First-principles data

Calculations on CH₃NCH₂ adsorbed on the Ir(111) surface with rev-vdW-DF2 yield a nearest-neighbour C_ads–Ir_surf distance of 2.09 Å, a nearest-neighbour N_ads–Ir_surf distance of 2.10 Å, a C–H bond distance in the adsorbate of 1.10 Å and a d_max(C-N) within the adsorbate of 1.47 Å.

With r2SCAN+rVV10, we obtain for one Kr atom in glassy Si₄O₅N₂ (site of lowest insertion energy in one supercell, nearest atom of the unperturbed glass 2.68 Å from its center, tightest contact Kr–O 2.88 Å, thermal motion neglected) (remark: a learned potential made the glass) a Bader charge on Kr of 0.02 e, a largest shift in position of a host atom of 0.22 Å and a strain energy of the glass network of 0.12 eV.

Calculations on the point defect As_N in GaN (charge state 0, defect concentration 1×10²⁰ cm⁻³, orientational average) with r2SCAN + T-matrix and Boltzmann transport (remark: this method missed its lab check) yield a lattice thermal conductivity κL at 300 K for a boundary mean free path of 20 nm of 16.6 W/m-K, a lattice thermal conductivity κL at 300 K for a boundary mean free path of 100 nm of 37.0 W/m-K and a lattice thermal conductivity κL at 300 K for a boundary mean free path of 1000 nm of 71.7 W/m-K.

Calculations on wurtzite Al0.75Sc0.25N with Ga on 8.33% of the cation sites ((0001) film at +3% biaxial strain, one quasi-random Al32Sc12Ga4N48 cell, lowest unconstrained path found for polarization reversal in 48 formula units) with DFT (LDA) (remark: not checked against measurements) yield a polarization reversal barrier of 51.5 meV per formula unit.

Calculations on Si₃Ge:P (host space group P-4m2, [P] = 7.5×10²⁰ cm⁻³, 6.25% of Ge sites) (ordered alloy, neutral dopants in a periodic supercell, undoped r2SCAN lattice parameters, without SOC) with TASK on r2SCAN geometries (remark: not checked against measurements; the sampled k-points may miss some valleys) yield an EF − EC of 0.472 eV.

With one-shot HSE06 on r2SCAN+rVV10 orbitals and geometries, we obtain for an unsupported (001) nanosheet comprising 2 cationic layers of orthorhombic Pca21-HfO₂ (1 extra F⁻ on the positive face and 1 F in place of O on the negative per 26 Å² cell, polar c-axis, faces named by the as-cut polarization direction) (remark: not checked against measurements) an energy of the parent bulk crystal relative to the bulk monoclinic (P21/c) phase of 71.9 meV per cation.

With DFT-r2SCAN, we obtain for a Ga atom (bonded to 4 O; 3.52 Å from the defect) at an O vacancy holding two H (charge +2; as one H on metal and a hydroxyl; the missing O was bonded to 4 In; nearest metals In at 2.0 Å, In at 2.2 Å, In at 2.3 Å, In at 2.5 Å and Ga at 3.5 Å) in amorphous oxide with a metal composition of In:Ga:Zn = 3:1:2 (remark: such values missed their lab check; a learned potential made the glass; includes a lasting rearrangement of the glass) a ⁷¹Ga QCC (C_Q) of 25.4 MHz and a quadrupolar asymmetry of 0.16.

With r2SCAN+rVV10, we obtain for sphalerite-type AlN with Zn and Mo occupying 12.5% and 4.17% of the cation sublattice, respectively (zero stress, one Al₄₀Zn₆Mo₂N₄₈ special quasirandom structure (SQS)) (remark: not checked against measurements) a unit-cell parameter a of 4.410 Å.